Benchmark for hexagonal ScMnO3

### Lattice constant c
| source | value | notes |
|---|---|---|
| PBE+U | 11.28 Å | calculated |
| PBEsol | 11.16 Å | calculated |
| lab | 11.18 Å | hexagonal |
| lab | 11.179 Å | hexagonal, LuMnO3 type |
| lab | 11.17 Å | hexagonal |

### Density
| source | value | notes |
|---|---|---|
| r2SCAN+U | 4.47 g/cm³ | calculated |
| HSE06 | 4.5 g/cm³ | calculated |
| r2SCAN | 4.5 g/cm³ | calculated |
| lab | 4350 kg/m³, or 4.35 g/cm³ | - |
| lab | 4.48 g/cm³ | hexagonal, LuMnO3 type, X-ray |

### Lattice constant a
| source | value | notes |
|---|---|---|
| PBE+U | 5.917 Å | calculated |
| PBEsol | 5.797 Å | calculated |
| lab | 5.826 Å | hexagonal |
| lab | 5.833 Å | hexagonal |
| lab | 5.83 Å | hexagonal, LuMnO3 type |